Simulation summary

* SrNiAuSn2 in P4/nmm: r²SCAN quadrupole coupling size (Ni) 7.51 MHz, highest NQR line (Ni) 3.75 MHz
* monoclinic intermetallic CaZn11Al in C2/m: r²SCAN quadrupole coupling size (Al) 1.62 MHz, highest NQR line (Al) 0.437 MHz
* orthorhombic barium calcium indium telluride Ba2CaInTe5 in Cmc2_1: r2SCAN+rVV10 quadrupole coupling size (In) 116 MHz, highest NQR line (In) 18.4 MHz
* tetragonal scandium cobalt germanide ScCo4Ge2 in P4_2/mnm: r²SCAN quadrupole coupling size (Co) 20.2 MHz, highest NQR line (Co) 4.29 MHz, field gradient Vzz (Ge) -4.19 ×10²¹ V/m², field gradient's asymmetry (Ge) 0.02, quadrupole coupling size (Ge) 19.9 MHz, highest NQR line (Ge) 3.31 MHz
* monoclinic Eu2Mn(BO3)2 in C2/m: r2SCAN+U quadrupole coupling size (Mn) 24.2 MHz, highest NQR line (Mn) 6.52 MHz, field gradient Vzz (B) 2.62 ×10²¹ V/m², field gradient's asymmetry (B) 0.08, quadrupole coupling size (B) 2.57 MHz, highest NQR line (B) 1.29 MHz
* triclinic C8H12ClN3O in P-1: r2SCAN+rVV10 quadrupole coupling size (Cl) 6.30 MHz, highest NQR line (Cl) 3.19 MHz
* monoclinic calcium aluminum rhodium oxide Ca2AlRhO6 in C2/m: r²SCAN quadrupole coupling size (Al) 0.741 MHz, highest NQR line (Al) 0.200 MHz, field gradient Vzz (Rh) -0.72 ×10²¹ V/m², field gradient's asymmetry (Rh) 0.61
* SrCaY4S8 in R3m: r2SCAN+rVV10 quadrupole coupling size (Ca) 0.339 MHz, highest NQR line (Ca) 0.073 MHz
* tetragonal intermetallic TaVMn2 in P4/mmm: r²SCAN quadrupole coupling size (V) 1.11 MHz, highest NQR line (V) 0.238 MHz, field gradient Vzz (Mn) -0.01 ×10²¹ V/m²
* hexagonal intermetallic IrPd2Zn3Ga3 in P-62m: r²SCAN quadrupole coupling size (Zn) 7.04 MHz, highest NQR line (Zn) 2.06 MHz, field gradient Vzz (Ga) -8.47 ×10²¹ V/m², field gradient's asymmetry (Ga) 0.09, quadrupole coupling size (Ga) 35.0 MHz, highest NQR line (Ga) 17.5 MHz
* GdZnInTe3 in Cmcm: r2SCAN+rVV10 quadrupole coupling size (Zn) 5.53 MHz, highest NQR line (Zn) 1.53 MHz, field gradient Vzz (In) -2.30 ×10²¹ V/m², field gradient's asymmetry (In) 0.04, quadrupole coupling size (In) 42.9 MHz, highest NQR line (In) 7.15 MHz
* monoclinic barium aluminum bismuth arsenide Ba2AlBiAs in P2_1/m: r2SCAN+rVV10 quadrupole coupling size (Bi) 356 MHz, highest NQR line (Bi) 58.1 MHz, field gradient Vzz (As) -8.47 ×10²¹ V/m², field gradient's asymmetry (As) 0.87, quadrupole coupling size (As) 63.7 MHz, highest NQR line (As) 35.7 MHz
* orthorhombic sodium copper zirconium sulfide NaCuZrS3 in Cmcm: r²SCAN quadrupole coupling size (Cu) 3.19 MHz, highest NQR line (Cu) 1.71 MHz, field gradient Vzz (Zr) 4.02 ×10²¹ V/m², field gradient's asymmetry (Zr) 0.05, quadrupole coupling size (Zr) 17.1 MHz, highest NQR line (Zr) 5.13 MHz
* Pd2InSb in P-6m2: r²SCAN quadrupole coupling size (In) 163 MHz, highest NQR line (In) 27.1 MHz, field gradient Vzz (Sb) 4.00 ×10²¹ V/m², field gradient's asymmetry (Sb) 0.00, quadrupole coupling size (Sb) 52.5 MHz, highest NQR line (Sb) 15.8 MHz
* tetragonal intermetallic Sr2MgGa4Sn3 in P-4m2: r²SCAN quadrupole coupling size (Mg) 3.87 MHz, highest NQR line (Mg) 1.16 MHz
* monoclinic intermetallic La8CoRuPd2 in P2/m: r²SCAN quadrupole coupling size (Ru) 44.6 MHz, highest NQR line (Ru) 13.3 MHz, field gradient Vzz (Pd) -4.31 ×10²¹ V/m², field gradient's asymmetry (Pd) 0.62, quadrupole coupling size (Pd) 68.8 MHz, highest NQR line (Pd) 19.4 MHz